Calculated properties

| compound | system | functional | remark | result |
|---|---|---|---|---|
| amorphous gallium zinc oxide with an atomic Ga:Zn ratio of 1:1 | Zn atom (neighbours O at 1.91 and 1.92 Å; nearest metal Ga at 2.66 Å; 2.25 Å from the defect) with the most spin in its sphere at an O vacancy holding one H (charge 0; as H on metal; the missing O was bonded to 2 Ga and 2 Zn; nearest metals Zn at 1.9 Å, Ga at 2.1 Å, Ga at 2.1 Å, Zn at 2.3 Å and Zn at 3.2 Å) | HSE06 on r2SCAN geometries | a learned potential made the glass; this form is never the stable one in HSE06 | net s spin on the atom (in its PAW sphere) 0.099 electrons; net p spin on the atom (in its PAW sphere) 0.074 electrons; net d spin on the atom (in its PAW sphere) 0.007 electrons |
| dissociation of adsorbed HCOOH into adsorbed COOH and H on W(110) | - | optB88-vdW//rev-vdW-DF2 | not checked against measurements | reaction energy (each species adsorbed separately) -0.33 eV |
| the gas-phase dissociative ionization e⁻ + Mo(PhEt) → Mo⁺ + PhEt + 2 e⁻ | PhEt: ethylbenzene | ωB97M-V//ωB97X-D3(BJ) | not checked against measurements | thermochemical threshold energy at 0 K 8.14 eV |
| wz-GaN with a cation-site Lu concentration of 16.7% | (0001) layer, 0% biaxial strain, one quasi-random Ga40Lu8N48 structure, lowest polarization-inversion path found with no constraint on the path, 48 formula units | HSE06 on r2SCAN+rVV10 geometries | - | calculated band gap (at the transition state) 3.0 eV |
| gaseous IF2 | name: iodine difluoride | ωB97M-V//ωB97X-D3(BJ) | - | I 5p share of the extra electron's orbital in the relaxed anion 80 %; F 2p share of the extra electron's orbital in the relaxed anion 19 %; root-mean-square radius of the extra electron's orbital in the relaxed anion 1.6 Å |
| a free-standing (101) film of 5 cation layers cut from tetragonal (P42/nmc) HfO2 | indexed on a 3.6 × 3.6 × 5.2 Å cell, with 5 H2O taken up on each face per 45 Å² cell | LDA on r2SCAN+rVV10 geometries | not checked against measurements | energy of the crystal that it was cut from relative to the bulk monoclinic (P21/c) phase 114.6 meV per cation |
| nitrogen–indium neutral-atom pair in isolation | ΔE = E_pair − ΣE_atom, lowest electronic state identified | scalar-relativistic LDA | not checked against measurements | interaction energy (1.6 Å apart) -0.450 eV; interaction energy (1.8 Å apart) -2.134 eV; interaction energy (2 Å apart) -2.611 eV |
| the gas-phase ion-pair formation e⁻ + SnMeF → SnMe⁺ + F⁻ + e⁻ | - | r2SCAN-D4//ωB97X-D3(BJ) | not checked against measurements | thermochemical threshold energy at 0 K 8.69 eV |